Calculated properties

## amorphous InGaZnO$_4$ generated with a cooling rate of 3 K/ps, O atom (bonded to 2 In and 2 Zn; 3.26 Å from the defect) at an O vacancy (charge +2; the missing O was bonded to 2 Ga and 2 Zn; nearest metals Ga at 2.1 Å, Zn at 2.2 Å, Zn at 2.3 Å, Ga at 2.3 Å and In at 3.4 Å)
r2SCAN results
remark: such values missed their lab check; a learned potential made the glass; the sign means little, as η is near 1
nuclear quadrupole coupling constant C_Q of ¹⁷O: 2.06 MHz
EFG asymmetry parameter η: 0.95

## SiCl3N(CH3)2 adsorbed on Si-terminated C54-TiSi2(111)
RPBE//rev-vdW-DF2 results
remark: the same calculation in rev-vdW-DF2 missed its lab check
surface binding energy of the adsorbate, E$_b$ (negative if bound): 0.33 eV
formation energy referenced to gas-phase CH$_4$, NH$_3$, SiH$_4$, HCl and H$_2$: 0.14 eV

## In substituting for one Si atom in the outermost atomic layer of Si-terminated TaSi$_2$(10$\bar{1}$2)
rev-vdW-DF2 results
z(In) − z(top atoms of clean surface): 0.58 angstrom
shift of In from its lattice site: 0.59 angstrom
shortest In–Si distance: 2.88 angstrom
shortest In–Ta distance: 2.92 angstrom
Bader charge of the indium atom: 0.01 e
largest atomic displacement in the host lattice: 0.07 angstrom

## clean (100)-oriented TiN surface, reaction [C4H7O]* + Ru(EtCp)(dmpd) → dmpd* + [C4H7O]Ru(EtCp)* (Ru(EtCp)(dmpd) = (2,4-dimethylpentadienyl)(ethylcyclopentadienyl)ruthenium) at a full inhibitor layer of butanal (bound by butanal → C4H7O* + ½ H2; 5.6 per nm²), at a gas pressure of 10 Pa, in a 1.78 nm² simulation cell
transition-state theory on r2SCAN+rVV10 results
remark: not checked against measurements; from a constrained structure, not a true saddle; with estimated vibrations
activation energy for reaction out of the adsorbed state from the Arrhenius equation at 250 °C: 6.13 eV
log10 of the forward prefactor in s⁻¹ at 250 °C, with the adsorbed state as the initial state: 13.6
log10 of the surface reaction rate constant relative to the adsorbed state, k in s⁻¹, T = 250 °C: -45.5
log10 of the reaction probability per impingement at T = 250 °C: -60.0